Computed values

formula & symmetry & case & method & remark & result & experimental value \\
\hline
cubic neon & Im-3m & (001) biaxial strain, ε = +1% & TASK & - & calculated bandgap 17.64 eV & unstrained Ne (solid, Fm-3m): band gap = 21.4 eV (single crystal) \\
monoclinic ordered Cd₀.₅Hg₁.₅PbSiP₄ & C2 & - & r2SCAN & - & calculated density 6.175 g/cm³; mean nearest-neighbour distance 2.364 angstrom; cell parameter a 8.229 angstrom; cell length b 11.39 angstrom; c-axis lattice parameter 8.217 angstrom; conventional unit-cell parameter β 90.00 ° & - \\
orthorhombic H₄PtSr & Immm & - & HISS & - & calculated bandgap 2.85 eV & - \\
orthorhombic tridymite (SiO2) & C2221 & +2% uniaxial strain along [100] & PBEsol & doubtful & hole conductivity effective mass (directional harmonic mean) 2.211 m0 & - \\
monoclinic Co₂Ge₃La₂PbSi₂ & Cm & - & HSE06 & doubtful: it includes the strain energy of another functional's geometry & enthalpy of formation -0.42 eV per atom & - \\
rhombohedral AuBiSn & R-3m & - & rev-vdW-DF2 & - & enthalpy of formation 0.01 eV per atom & - \\
trigonal Nb₂PbS₆ & P-31m & constrained to the PbRu₂S₆ lattice & PBEsol & - & density of states within about 0.2 eV of the Fermi energy 0.590 states/eV per atom & - \\
orthorhombic CaCoY & Cmcm & NM calculation & MS0 & doubtful: it includes the strain energy of another functional's geometry & energy relative to the ferromagnetically initialized state 224.5 meV per Co atom & - \\
tetragonal Al₂Fe₂Ir₂NiTi & P-4m2 & - & SevenNet-l3i5 (machine-learned potential) & not the ground state & Hill-averaged shear modulus GH 80.05 GPa; isotropic Young's modulus in the Voigt–Reuss–Hill (VRH) scheme 215.1 GPa; elastic tensor component C11 364.0 GPa; elastic tensor component C12 128.3 GPa; elastic tensor component C13 195.4 GPa; elastic tensor component C33 295.6 GPa & - \\
orthorhombic Mg₂Se₂TeZn & Cmc2₁ & - & HSE06 & - & calculated bandgap 3.07 eV & - \\
tetragonal NiRuSi & P4/nmm & - & AM05+SOC & - & magnetization M 0.23 μ_B/atom & - \\
orthorhombic Se₄SnTa₂ & Imm2 & (100) biaxial strain, ε = +3.6% & r2SCAN & - & density of states within about 0.2 eV of the Fermi energy 0.365 states/eV per atom; elastic strain energy 18.22 meV/atom; average in-plane stress (σxx + σyy)/2 (tensile > 0) 3.307 GPa & - \\